TiGe [#63], spin polarization neglected by r2SCAN -> ρ 6.26 g/cm3, cohesive energy of the solid 4.91 eV atom⁻¹, electronic density of states at the Fermi level N(E_F) 0.453 per eV per atom; vs experiment: TiGe (orthorhombic, Pmm2): density 5.86 g/cm³
CsKAg4Te2Se [#129] by r2SCAN+rVV10 -> E_f -0.50 eV atom⁻¹
Sr2ZnSeO6 [#225] by r2SCAN -> atomic volume 11.6 Å3/atom
AgZn5C3 [#26], spin polarization neglected by r2SCAN -> atomic volume 13.3 Å3/atom
wurtzite-derived cadmium germanium nitride by r2SCAN+rVV10 -> E_f -0.17 eV atom⁻¹
Ta3CoB4 [Cmcm] by r2SCAN -> ρ 13.00 g/cm3, energy relative to competing phases 16 meV atom⁻¹, cohesive energy of the solid 7.41 eV atom⁻¹, electronic density of states at the Fermi level N(E_F) 0.26 per eV per atom
CaAl4As4S [#166] by r2SCAN -> magnetic moment per atom 0.00 μB/atom
LaGaSiO5 [C2/c], no spin by r2SCAN -> atomic volume 11.9 Å3/atom
BaReO3 (11-1) surface [#12] by r2SCAN -> surface energy γ 0.49 J/m^2
Sc6MnNi [Imm2] by r2SCAN -> atomic volume 20.8 Å3/atom
SnRu2Se4 [Pc] by r2SCAN+rVV10 -> magnetic moment per atom 0.00 μB/atom
PtAl4Ge5 [#166] by r2SCAN -> ρ 5.34 g/cm3, energy relative to competing phases 35 meV atom⁻¹, cohesive energy of the solid 4.21 eV atom⁻¹, electronic density of states at the Fermi level N(E_F) 0.18 per eV per atom
K2TiAs2 [Ibam], (010) surface by r2SCAN -> surface energy γ 0.21 J/m^2
CaMgFeTe3 [#11] by r2SCAN (remark: without spin-orbit coupling) -> calculated electronic band gap 0.06 eV
Fe(CH6N3)2(SO4)2F [#15] by HSE06 -> calculated lowest direct bandgap 3.29 eV
Gd2IrO5 [C2/m] by r2SCAN+rVV10 (remark: the magnetic order is undecided) -> magnetic moment per atom 0.00 μB/atom